Calculated properties

Formula  Symmetry  System  Functional  Remark  Result  experimental value
orthorhombic Ta2V3CN4  Amm2, no. 38  -  DFT (PBEsol)  -  density of electronic states g(E) within roughly 0.2 eV on either side of the Fermi level 0.402 states/eV per atom  -
monoclinic Ta2WCN2  Pm, no. 6  (010)-plane biaxial strain: +2.4%, cell clamped out of plane  DFT (LDA)  -  density of electronic states g(E) within roughly 0.2 eV on either side of the Fermi level 0.156 states/eV per atom  -
orthorhombic GaSb  Cmcm, no. 63  external pressure of 2 GPa  DFT (PBEsol)  -  density of electronic states g(E) within roughly 0.2 eV on either side of the Fermi level 0.344 states/eV per atom; average band velocity magnitude at EF 10.52 10⁵ m/s; H − H(R-3m) -163.1 meV/atom  -
orthorhombic Co2Ni2BiAs3  Pmm2, no. 25  external pressure of 20 GPa  WC  -  density of electronic states g(E) within roughly 0.2 eV on either side of the Fermi level 0.565 states/eV per atom  -
SnAl2  P-3m1  on the lattice of GaAl2  DFT (PBE)  -  density of electronic states g(E) within roughly 0.2 eV on either side of the Fermi level 0.424 states/eV per atom  -
trigonal NbMoN2  P-3m1, no. 164  same cell size and shape as WMoN2  DFT (PBE)  -  density of electronic states g(E) within roughly 0.2 eV on either side of the Fermi level 0.395 states/eV per atom; average band velocity magnitude at EF 6.097 10⁵ m/s  -
Ag5NiSn2  Pmm2  -  vdW-DF2  -  density of electronic states g(E) within roughly 0.2 eV on either side of the Fermi level 0.415 states/eV per atom  -
NbWS4  -  2D slab, under an in-plane biaxial strain of +2.4%  LDA (VWN)  -  density of electronic states g(E) within roughly 0.2 eV on either side of the Fermi level 0.421 states/eV per atom  -
cubic Li2Sr  Fd-3m, no. 227  same cell size and shape as Li2Ca  DFT (PBEsol)  doubtful  density of electronic states g(E) within roughly 0.2 eV on either side of the Fermi level 0.968 states/eV per atom  -
W2Mo2STe7  -  2D slab  DFT (LDA)  -  density of electronic states g(E) within roughly 0.2 eV on either side of the Fermi level 0.308 states/eV per atom  -
hexagonal RbVBr3  P6_3/mmc, no. 194  same cell size and shape as RbVCl3  DFT (LDA)  -  density of electronic states g(E) within roughly 0.2 eV on either side of the Fermi level 0.193 states/eV per atom; spin polarisation near the Fermi level 22.73 %; max. atomic spin moment ms 2.057 μ_B  unstrained RbVBr3 (hexagonal, P63/mmc): ordered moment 1.5 μB (for V, extrapolated to 0 K)
hexagonal CaIn2  P6_3/mmc, no. 194  (0001)-plane biaxial strain: +2.4%, cell clamped out of plane  revTPSS  -  density of electronic states g(E) within roughly 0.2 eV on either side of the Fermi level 0.197 states/eV per atom  -
tetragonal RuCoAl2  P4/mmm, no. 123  external pressure of 9 GPa  DFT (r2SCAN)  -  density of electronic states g(E) within roughly 0.2 eV on either side of the Fermi level 0.418 states/eV per atom; average band velocity magnitude at EF 5.068 10⁵ m/s  -
orthorhombic BaCaRu2O6  Imm2, no. 44  same cell size and shape as BaSrRu2O6  DFT (LDA)  -  density of electronic states g(E) within roughly 0.2 eV on either side of the Fermi level 0.709 states/eV per atom; spin polarisation near the Fermi level -5.92 %; max. atomic spin moment ms 1.011 μ_B  -
orthorhombic IrMoO5  Amm2, no. 38  (001) in-plane biaxial strain of -1.2%  rSCAN  -  density of electronic states g(E) within roughly 0.2 eV on either side of the Fermi level 0.235 states/eV per atom  -
WOS  Cmmm  +1% uniaxial strain along [100]  DFT (PBEsol)  -  density of electronic states g(E) within roughly 0.2 eV on either side of the Fermi level 0.333 states/eV per atom; E(ε) − E(0) 1.694 meV/atom; longitudinal stress in uniaxial tension (+) or compression (−) 4.119 GPa  -